Calculated properties

Calculations on a N–Nb defect pair (NO–NbHf) in monoclinic HfO2 (lowest-energy structure taken separately for each charge) with DD-r²SCAN (remark: not checked against measurements) yield an Ω_rel at q = 0 of -2.0 Å3, a rate of change of formation energy with (001) in-plane biaxial tensile strain at charge 0 of 63 meV/% and a strain derivative of the defect formation energy under uniaxial tension along [100], charge state 0 of 15 meV/%.
Calculations on the isolated Pt adatom on Ir(111) at an A step (square microfacet) with transition-state theory on PBEsol with r²SCAN+rVV10's prefactor (remark: the same calculation in r2SCAN+rVV10 missed its lab check on barriers) yield a k_terrace per path for hopping (T = 25 °C) of 2.8e+07 s⁻¹, a k_terrace per path for hopping (T = 100 °C) of 2.5e+08 s⁻¹, a k_terrace per path for hopping (T = 250 °C) of 3.2e+09 s⁻¹ and a k_terrace per path for hopping (T = 400 °C) of 1.3e+10 s⁻¹.
Calculations on a surface Al atom (bonded to 3 O, and to Cl of the adsorbate; 0.2 Å below the adsorbate-free surface's top heavy atom) beside intact adsorbed AlCl3 on bare a-Al2O3 (coverage = 0.90/nm2) with HSE06 ΔSCF on r²SCAN+rVV10 geometries (remark: its lab check passed, but had no case like this; one small patch, and a learned potential made the glass; partly dissociated, with a bond stretched by over 18%; its calibration, in a metal, may not carry over; a bond of the surface opens) yield an Al 2p3/2 binding energy (referenced to the vacuum level of the adsorbate-free surface, calibrated to one measured line) of 80.44 eV.
With LAK on r²SCAN geometries, we obtain for an O atom (bonded to 3 In and 1 Zn; 3.65 Å from the defect) at interstitial H (charge -1; as H on metal; nearest metals Zn at 1.7 Å, Zn at 1.9 Å, In at 2.3 Å, Ga at 2.4 Å and Zn at 3.1 Å) in amorphous In-Ga-Zn-O (In:Ga:Zn = 5:1:3) (remark: such values missed their lab check; a learned potential made the glass; usually not the lowest form at this charge; the sign means little, as η is near 1) a ¹⁷O quadrupolar coupling constant C_Q of 2.04 MHz.
Calculations on an SnS-type monolayer of Si2STe (Si and S above, Si and Te below) (relaxed from a polar start) with DFT (PBEsol) (remark: not checked against measurements; another form is lower than the polar one) yield a valence band edge E_v relative to the vacuum above the top surface of -4.137 eV and a vacuum-aligned CBM (top-side vacuum reference) of -3.707 eV.
With HISS, we obtain for a vacancy–H defect pair (Va_As–H_i) in cubic GaAs (total magnetization (μB): 0 for q = +2, 1 for q = +1, metastable minimum for q = +1) (remark: one charge is never the lowest (negative U); such values missed their lab check) a vertical photoluminescence energy for electron capture at charge +2 of 0.31 eV, a vertical excitation energy from the defect level to the CBM, initial charge state +1 of 1.32 eV, a vertical photoluminescence energy for hole capture at charge +1 of 0.40 eV and a vertical photoionization energy for hole emission from charge state +2 of 1.41 eV.
With transition-state theory with Eckart tunneling on r²SCAN-D4//ωB97X-D3(BJ), we obtain for the gas-phase protonolysis CpIn + PH3 → In(PH2) + CpH (remark: the same calculation in ωB97M-V missed its lab check on rates) a log₁₀[k_∞(100 °C)/(cm³ molec⁻¹ s⁻¹)] of -28.4, a log₁₀[k_∞(200 °C)/(cm³ molec⁻¹ s⁻¹)] of -25.1, a log₁₀[k_∞(300 °C)/(cm³ molec⁻¹ s⁻¹)] of -22.9 and a log₁₀[k_∞(400 °C)/(cm³ molec⁻¹ s⁻¹)] of -21.3.
With r²SCAN on r²SCAN+rVV10 geometries, we obtain for an In atom (in C2H6In; bonded to 2 C, and to 2 Co of the surface) of the adsorbed product of the step InMe3 → InMe2* + Me* on bare Co(0001) slab (coverage = 1.19/nm2) (remark: the product may have lower forms) a Q_Bader of In (ground state) of 0.87 e, a Bader charge of In with the core hole (hole charge included) of 0.90 e and a screening electrons gained by the adsorbate with the core hole (Bader count, which overstates charge transfer) of 0.94.
With LAK on r²SCAN geometries, we obtain for P63mc ZnO containing 2.6×10²¹ cm⁻³ of Pb_Zn substitutional defects (6.25% of Zn sites) (non-SOC calculation, ordered array of neutral impurities, host at its undoped r2SCAN lattice constants) (remark: not checked against measurements) a VBM energy of the doped crystal relative to the pristine VBM, after alignment at the host cores of 0.075 eV, a Bloch spectral weight of the VB edge of 77 % and a VBM weight on Pb of 0.1 %.
With r²SCAN+rVV10, we obtain for a C atom (in C2H8N, which has no bond to the surface; bonded to 3 H and N; one of 2 alike) of reacted HNMe2 (turned into C2H8N (with H from the slab, with no bond to the surface)) on AlN(0001) with H2O adsorbed on a quarter of the first-layer Al atoms and OH on all the others (coverage = 1.00/nm2) (remark: the slab has an unscreened polarization field; the surface is metastable, as it has a lower form; other products may be lower) a C-H bond distance of 1.09 Å, a C-N bond distance of 1.47 Å and a z coordinate relative to the highest non-hydrogen atom of the slab without adsorbate of 2.6 Å.
Calculations on the aqueous conversion of [Ba(H2O)9]²⁺ (capped square antiprismatic, singlet) to [Ba(H2O)8]²⁺ (square antiprismatic, singlet) (balanced by liquid water) with ωB97M-V/SMD//B3LYP-D4 with 12 explicit outer waters and a learned potential's vibrations (remark: not checked against measurements; unsure by about 10 kJ/mol) yield a standard free energy change ΔG° at 25 °C of 4.0 kJ/mol.
Calculations on Ag on Si's site in 4H-SiC (P63mc) (4H polytype, hexagonal (h) Si site, charge -1, 2 unpaired electrons, no free-carrier scattering, 1e20 defects/cm³, averaged over directions) with HSE06 (partly with r²SCAN force constants) + T-matrix and Boltzmann transport (remark: the same calculation in r2SCAN missed its lab check on dopants that give free carriers; leaves out scattering by the defect's spin or reorientation; may not be converged in the phonon mesh; rough, as its electronic state depends on the k-points; the force constants are rough) yield a κ_L (300 K, defect mass perturbation only) of 187 W/m-K.
Calculations on an O atom (bonded to 2 Ga and 1 Zn; 3.11 Å from the defect) at an O vacancy (charge 0; the missing O was bonded to 2 Ga and 1 Zn; nearest metals Ga at 1.4 Å, Ga at 1.6 Å, Zn at 2.4 Å, Ga at 3.1 Å and Ga at 3.3 Å) in amorphous Ga-Zn-O with Ga:Zn = 2:1 with r2SCAN meta-GGA (remark: such values missed their lab check; a learned potential made the glass) yield a ¹⁷O quadrupolar coupling constant C_Q of 4.19 MHz and an asymmetry parameter of the nuclear quadrupole interaction of 0.11.
Calculations on the surface reaction Al(N(CH3)2)3(ads) + NiCl2(ads) → Al(N(CH3)2)3Cl(ads) + NiCl(ads) on Al-terminated NiAl(100) with harmonic transition-state theory on rev-vdW-DF2 (remark: this method missed its lab check on barriers; close to its periodic image, so may depend on the cell's size) yield a log10 of the forward rate coefficient in s⁻¹ per surface site at 200 °C, for unit coverages of the reactants of 1.9, a log10 of the forward rate coefficient in s⁻¹ per surface site at 300 °C, for unit coverages of the reactants of 3.7, a log10 of the forward rate coefficient in s⁻¹ per surface site at 400 °C, for unit coverages of the reactants of 4.9 and a base-10 logarithm of the per-site reverse rate constant in s⁻¹ at 300 °C and unit coverages of 6.5.
Calculations on the band of the free N-H stretch of hydrogen-bonded NH2 bonded to Hf and Si (one mode per cell) at the reacting site after the step N-HfCl2(NH2)* + NH3 → N-HfCl(NH2)2* + HCl (earlier: HfCl4 binds at N-H and loses Cl as HCl, then NH3 replaces the grafted group's Cl with NH2, releasing HCl) on β-Si3N4(0001) with NH2 and NH coverages of 6.0 and 6.0 nm⁻² (A_cell = 1.5 nm²) with rev-vdW-DF2 (remark: not checked against measurements; the product may have lower forms) yield an infrared intensity I_⊥ (per cell, field perpendicular to the surface plane) of 5.8 km/mol.
With harmonic transition-state theory on r²SCAN+rVV10//rev-vdW-DF2, we obtain for the reaction Cu(CH3CH(CH2)CH3)* → Cu(CH3C(CH2)CH3)* + H* on Al/Cu-terminated η2-CuAl(001) (axes b < c < a) (remark: the same calculation in rev-vdW-DF2 missed its lab check on barriers; the barrier may be too low, as DFT didn't follow the whole path) a 200 °C forward rate constant, log10(k/s⁻¹) of 6.2, a 300 °C forward rate constant, log10(k/s⁻¹) of 7.4, a 400 °C forward rate constant, log10(k/s⁻¹) of 8.3 and a base-10 logarithm of the per-site reverse rate constant in s⁻¹ at 300 °C and unit coverages of 10.3.
With HSE06 hybrid DFT, we obtain for a La atom occupying a Cd lattice site (LaCd) in zincblende CdTe (F-43m) (remark: this method missed its lab check) a q_max (stable charge states) of 1 e and a minimum stable charge q_min of 0.00 e.
With r2SCAN meta-GGA, we obtain for a N–vacancy defect pair (NO–VO) in rhombohedral perovskite LaAlO3 (in the q = +3 charge state) a Bader partial charge q on one oxygen atom lying 1.6 Å from the defect center of -1.08 e, a Bader partial charge q on one aluminum atom lying 1.7 Å from the defect center of 2.46 e, a Bader partial charge q on one lanthanum atom lying 2.4 Å from the defect center of 2.14 e, a Bader partial charge q on one oxygen atom lying 2.4 Å from the defect center of -1.58 e, a Bader partial charge q on one lanthanum atom lying 2.5 Å from the defect center of 2.15 e and a Bader partial charge q on one oxygen atom lying 2.8 Å from the defect center of -1.57 e.
Calculations on a Tc atom occupying a Ti lattice site (TcTi) in rutile (TiO2) (net spin moment: 0 μB for charge +3, 1 μB for charge +2) with DD-r²SCAN (remark: depends on the cell's size) yield a ΔQ (+3/+2) of 1.39 amu^½ Å and a maximum atomic displacement between charge states +3 and +2 of 0.09 Å.
With harmonic transition-state theory on optB88-vdW//rev-vdW-DF2, we obtain for the cleavage of adsorbed diethylaluminum cyclopentadienyl into Al(C2H5)(Cp)* and C2H5* on the Al/Ru-terminated (110) surface of RuAl (remark: the same calculation in rev-vdW-DF2 missed its lab check on barriers; an adsorbate's ring lies on the surface, and has nearly left its metal) a 200 °C forward rate constant, log10(k/s⁻¹) of 12.0, a 300 °C forward rate constant, log10(k/s⁻¹) of 12.2, a 400 °C forward rate constant, log10(k/s⁻¹) of 12.4 and a base-10 logarithm of the per-site reverse rate constant in s⁻¹ at 300 °C and unit coverages of 10.1.
With harmonic transition-state theory on RPBE//rev-vdW-DF2, we obtain for the TaI5* → TaI4* + I* step on Si-terminated TaSi2(10-12) at a N(CH3)2 precoverage of 3.9 nm⁻² (lateral cell area: 1.53 nm²) (remark: an adsorbed state may be short-lived; it may split as it lands; the surface itself rearranges; may be too fast, as any rise to the separated fragments isn't counted) a 200 °C forward rate constant, log10(k/s⁻¹) of -3.5, a 300 °C forward rate constant, log10(k/s⁻¹) of -0.7 and a 400 °C forward rate constant, log10(k/s⁻¹) of 1.3.
With rev-vdW-DF2, we obtain for the reaction SiH3N(CH3)2* → SiH2N(CH3)2* + H* on Si-terminated PtSi(011) (axes b < a < c) precovered with 3.8 PF3 per nm² (lateral cell area: 1.58 nm²) (remark: this method missed its lab check on clean surfaces' barriers; the layer rearranges into a lower form than its reference; counts from the reactant's rearranged layer) an activation barrier relative to the adsorbed reactant of 0.83 eV.
With rev-vdW-DF2, we obtain for HCOOH/Ru(0001) precovered with hfac at a density of 1.3 nm⁻² (1.59 nm² cell, hfac: hexafluoroacetylacetonate) (remark: an adsorbed state may be short-lived) a shortest O–Ru bond length between adsorbate and surface of 2.17 Å, a longest oxygen-carbon bond length in the adsorbate of 1.29 Å, a C–H bond length in the adsorbate of 1.10 Å and an O–H bond length in the adsorbate of 1.03 Å.
Calculations on the band of the antisymmetric N-H stretch of NH2 bonded to Ge (one mode per cell) at the reacting site after the step NH3(g) → NH2* + H* (at neighbouring atoms of two dimers in one row (bare Ge and bare Ge)) on bare silicon (001) surface with a 2×1 reconstruction (A_cell = 2.4 nm²) with DFT (PBEsol) (remark: not checked against measurements; the product may have lower forms; rough, from few k-points) yield a per-cell infrared absorption intensity summed over x and y in the surface plane of 49 km/mol.
Calculations on an O atom (bonded to 2 In and 1 Zn; 2.65 Å from the defect) at an O vacancy (charge +2; the missing O was bonded to 1 In, 1 Ga and 1 Zn; nearest metals Zn at 1.8 Å, Ga at 2.0 Å, In at 2.6 Å, In at 3.3 Å and In at 3.4 Å) in amorphous In-Ga-Zn-O (In:Ga:Zn = 3:1:2) with LAK on r²SCAN geometries (remark: such values missed their lab check; a learned potential made the glass; the structure isn't a minimum in HSE06) yield a ¹⁷O quadrupolar coupling constant C_Q of 4.42 MHz.
With HSE06 hybrid DFT, we obtain for interstitial H near the interface of GeO2 on Ge(110) (1.3 Å into the amorphous GeO2 from interface 2, bonded to 1 O at charge +1, bonded to 1 O at charge -1) (remark: one site in one model) a total spin magnetisation in charge state +1 of 0.00 μ_B, a nearest-neighbour distance of the H atom (H–O), q = +1 of 1.016 Å and a net atomic charge on the H atom from IAO population analysis, charge state +1 of 0.40 e.
Calculations on Sc_Ru in RuSi(110) (CsCl type, Ru/Si termination, depth 4.2 Å) with r²SCAN+rVV10 on rescaled rev-vdW-DF2 geometries (remark: the same calculation in rev-vdW-DF2 missed its lab check on pure metals) yield a substitutional energy of Sc at the Ru site (μ_Sc and μ_Ru from the pure solids) of 1.67 eV.
Calculations on acetylacetone (enol) adsorbed on bare WC(0001), ending in W (non-dissociative adsorption, θ = 1.14 nm⁻²) with rev-vdW-DF2 (remark: the same calculation in r2SCAN+rVV10 missed its lab check) yield an adsorption energy (negative if bound) of -2.73 eV.
With HISS, we obtain for an O vacancy near the interface of amorphous Hf0.5Zr0.5O2 on amorphous SiO2 (1.2 Å into the amorphous Hf0.5Zr0.5O2 from interface 1) (remark: one site in one model; shallow levels aren't counted; a nearby site is lower; a lower state of another sort isn't counted; a lower structure may be missing) an energetically favored charge state with the Fermi level at the top of the valence band of amorphous Hf0.5Zr0.5O2 of 2 e and an equilibrium defect charge in the n-type limit, E_F = E_C of amorphous Hf0.5Zr0.5O2 of 0.00 e.
Calculations on a C atom (bonded to H and 2 C; one of 3 alike) of intact adsorbed pyridine on chlorine-passivated Si0.5Ge0.5(100)-2×1 surface (one Cl on each dimer atom) (coverage = 0.82/nm2) with r²SCAN ΔSCF on r²SCAN+rVV10 geometries (remark: not checked against measurements; one random arrangement of the alloy; a bond of the surface opens; less sure, as electrons probably drifted into a level that the hole pulls down) yield a ΔBE(C 1s) relative to C bonded to H and 2 C in gas-phase pyridine, 3-atom average of 0.52 eV and a final-state (screening) part of the C 1s shift (relative to C bonded to H and 2 C in gaseous pyridine, a mean over 3 such atoms) of -1.69 eV.
Calculations on the etch step (*O)3Si(OH) + HCl(g) → (*O)2SiCl(OH) + *OH (HCl breaking the Si-O back bond) on α-quartz SiO2 (10-10) slab, vicinal silanol coverage 7.6 nm⁻² (1.31 nm² slab model) with HSE06-D3(BJ)//r²SCAN+rVV10 with a CCSD(T) cluster correction (remark: r2SCAN+rVV10 missed its lab check on barriers) yield a reaction barrier measured from the adsorbed initial state of 2.37 eV, a transition-state energy relative to the separated reactants of 1.98 eV and a reverse barrier of 0.76 eV.
Calculations on the reaction MoH2Cp2* → MoHCp2* + H* on Mo(110) precovered with 10.3 CO per nm² (lateral cell area: 1.75 nm²) with harmonic transition-state theory on r²SCAN+rVV10//rev-vdW-DF2 (remark: the same calculation in rev-vdW-DF2 missed its lab check on clean surfaces' barriers; an adsorbate's ring lies on the surface, and has nearly left its metal; an adsorbed state may be short-lived; may be too fast, as any rise to the separated fragments isn't counted) yield a 200 °C forward rate constant, log10(k/s⁻¹) of 1.9, a 300 °C forward rate constant, log10(k/s⁻¹) of 3.7 and a 400 °C forward rate constant, log10(k/s⁻¹) of 5.0.